Cl1 F4 Na1 (C2/m) by r2SCAN -> modulus of rigidity 12 GPa, elastic modulus (E) 32 GPa
YNi3 (R-3m) by r2SCAN -> modulus of rigidity 60 GPa, elastic modulus (E) 157 GPa
Co1 Mn1 Si4 (P4/mmm) by r2SCAN -> modulus of rigidity 135 GPa, elastic modulus (E) 327 GPa
Cu1 Ga1 Pt1 (Pnma) by r2SCAN -> modulus of rigidity 31.7 GPa, elastic modulus (E) 90 GPa
CsGd2Pt7 (R-3m) by r2SCAN -> modulus of rigidity 21 GPa, elastic modulus (E) 55 GPa
In1 Lu2 (Pnma) by r2SCAN -> modulus of rigidity 24 GPa, elastic modulus (E) 64 GPa
PbHf(PO4)2 (C2/m) by r2SCAN+rVV10 -> modulus of rigidity 42 GPa, elastic modulus (E) 105 GPa
Nd1 O4 V1 (I4₁/amd) by r2SCAN+rVV10 -> modulus of rigidity 42 GPa, elastic modulus (E) 114 GPa
D022 NbGa₃ by r2SCAN -> modulus of rigidity 98.3 GPa, elastic modulus (E) 238 GPa
C2 Ce1 W1 (Pnma) by r2SCAN -> modulus of rigidity 124.4 GPa, elastic modulus (E) 314 GPa
Be1 Cr1 Te2 Ti4 (I4/mcm) by r2SCAN -> modulus of rigidity 60 GPa, elastic modulus (E) 152 GPa
B3 Mo1 P5 (P3m1) by r2SCAN -> modulus of rigidity 138.5 GPa, elastic modulus (E) 324 GPa
Pb1 S4 Sn1 Tl2 (Cc) by r2SCAN+rVV10 -> modulus of rigidity 10 GPa, elastic modulus (E) 28 GPa
alpha-K₂Te₂ by r2SCAN+rVV10 -> modulus of rigidity 8 GPa, elastic modulus (E) 20 GPa
Ce2 Ir3 Ru1 (R-3m), spin-unpolarized by r2SCAN -> modulus of rigidity 51 GPa, elastic modulus (E) 142 GPa
BaSrTc2O6 (P4/mmm) by r2SCAN -> modulus of rigidity 100 GPa, elastic modulus (E) 254 GPa
Eu2RuRh4B4 (Fmmm) by r2SCAN -> modulus of rigidity 92 GPa, elastic modulus (E) 236 GPa
elpasolite Cs₂AgInCl₆ by r2SCAN -> modulus of rigidity 12 GPa, elastic modulus (E) 32 GPa
As2 Cd1 K4 (R-3m) by r2SCAN+rVV10 -> modulus of rigidity 8 GPa, elastic modulus (E) 21 GPa
Pd2 Sb1 (P-62m) by r2SCAN -> modulus of rigidity 24 GPa, elastic modulus (E) 69 GPa
Ga1 Tc1 Ti2 (Fm-3m) by r2SCAN -> modulus of rigidity 65 GPa, elastic modulus (E) 172 GPa
Bi2 Cl1 Gd1 O4 (P4/mmm) by r2SCAN -> modulus of rigidity 38.3 GPa, elastic modulus (E) 98 GPa
Dy2 In2 Pd1 Pt3 (R3m) by PBE -> modulus of rigidity 23.9 GPa, elastic modulus (E) 67 GPa
B1 Ir1 Li1 (Fddd), spin-unpolarized by r2SCAN -> modulus of rigidity 75 GPa, elastic modulus (E) 196 GPa
B1 Li2 O1 (P-3m1) by PBE -> modulus of rigidity 92 GPa, elastic modulus (E) 218 GPa
ScNi4Au (F-43m) by r2SCAN -> modulus of rigidity 85.4 GPa, elastic modulus (E) 221 GPa
Cl2 O1 Re1 (C2/m) by r2SCAN+rVV10 -> modulus of rigidity 35 GPa, elastic modulus (E) 87 GPa
Mg1 Na2 Ni6 O14 (C2) by r2SCAN+rVV10 -> modulus of rigidity 36.4 GPa, elastic modulus (E) 95.6 GPa
Fe4 Hf3 Si4 (Immm), spin-unpolarized by PBE -> modulus of rigidity 104 GPa, elastic modulus (E) 263 GPa
CrBO3 (R-3c) by r2SCAN+rVV10 -> modulus of rigidity 126 GPa, elastic modulus (E) 318 GPa
Ge1 Pt1 Zr1 (Pnma) by r2SCAN -> modulus of rigidity 88.5 GPa, elastic modulus (E) 228 GPa
Ge1 Na2 S3 (Cc) by r2SCAN+rVV10 -> modulus of rigidity 9 GPa, elastic modulus (E) 24 GPa